Simulation summary

crystal, case, theory, remark, result
gaseous CF2BrI⁻, "doublet, anion of: bromodifluoroiodomethane", ωB97X-D3(BJ), -, C–F interatomic distance (central atom to ligand) 1.345 Å; C–Br distance 2.032 Å; C–I distance 2.719 Å; θ(Br–C–F) 107 °; θ(Br–C–I) 121 °; θ_F-C-F 106 °
S at the Σ3(111)[1-10] coherent twin boundary in fcc Cu, 1.51 solutes per nm² of boundary, PBEsol, the same calculation in r2SCAN missed its lab check; the solute's site lies off the boundary plane, "impurity segregation energy at its preferred segregation site, relative to its preferred site in bulk copper (negative if bound) -0.02 eV"
beta-ZrF4 (100), "reaction Zr(Me2amd)* + F* + H(Me2amd)(g) → Zr(Me2amd)2* + HF(g) (Me2amd = N,N'-dimethylacetamidinate) at a top Zr atom (originally bonded to 6 F), in-plane supercell area: 1.54 nm2", ωB97M-V//r²SCAN+rVV10, not checked against measurements; a state may be metastable, reaction energy of ligand uptake 0.26 eV
monoclinic HfO2(001) sandwiched between Ti3AlC(001) electrodes, "Ti atom (bonded to 1 C at 2.13 Å, 1 O at 2.41 Å and 4 Al at 2.76 to 3.10 Å; bonded to the added O; in the electrode's outer plane) at interstitial O (2.1 Å into the monoclinic HfO2(001) from the electrode's outer plane) in a stack", r²SCAN ΔSCF, atoms' shifts narrowly missed their lab check; one small model of the interface; includes a wider rearrangement of the stack; the stack's own moments are left out, "EB(Ti 2p, with defect) − EB(Ti 2p, same atom without defect) -0.01 eV"